First-principles data

Task: estimate the r2SCAN with HSE06 band edges result for an Y(Be) center in wurtzite beryllium monoxide (in the growth that favours it most, with chemical potentials relative to the elements of -0.97 eV for Y and -0.14 eV for Be) (remark: not checked against measurements).
Answer: E_form at the VBM (q = +1) -0.22 eV, E_form at the VBM (q = 0) 7.57 eV, E_form at the VBM (q = -1) 15.98 eV, E_form at the VBM (q = -2) 24.64 eV and energy of defect formation with the Fermi level at the gap centre 4.56 eV

Task: estimate the r2SCAN+rVV10 result for a Si dangling bond (backed by three O) near the interface of SiO2 on Si0.75Ge0.25(001) strained to Si (3.6 Å into the amorphous SiO2 from interface 2, total charge 0, reaction: Si-H + HF → Si-F + H2) (remark: one path at one site in one model; the products have a lower arrangement; not checked against measurements).
Answer: E_TS − E_FS 2.56 eV and energy of the final state relative to the initial state -0.96 eV

Q: What does LAK with a full core hole on r2SCAN geometries give for an O atom (neighbours Ga at 1.86 Å (which has 4 O), Zn at 1.90 Å (4 O), Zn at 1.96 Å (4 O), Zn at 2.09 Å (5 O)) in amorphous In-Ga-Zn oxide (In:Ga:Zn = 1:1:4) (defect-free, quenched sample 1, 1 eV broadening, energy scale calibrated to ZnO's measured peak) (remark: not checked against measurements; a learned potential made the glass)?
A: The O K-edge XAS peak cross-section (1st of 2 peaks) is 1.19 Mb and the σ_abs at O K-edge peak 2 of 2 is 1.13 Mb.

Q: What does r2SCAN meta-GGA give for an O atom (bonded to 4 Ga; 3.13 Å from the defect) at interstitial H (charge +1; as a hydroxyl; nearest metals Ga at 2.5 Å, Zn at 2.6 Å, Ga at 2.8 Å, Ga at 3.4 Å and Zn at 3.5 Å) in a-GaZnO (Ga:Zn = 5:1) (remark: not checked against measurements; a learned potential made the glass; includes a lasting rearrangement of the glass; without the cell's charged background, about 0.2 eV higher per unit of positive charge; with the core hole its sign may differ)?
A: The initial-state O 1s core-level binding energy shift relative to the O average in the defect-free film is 0.23 eV and the initial-state ΔBE(O 1s) vs. the same atom without the defect is 0.03 eV.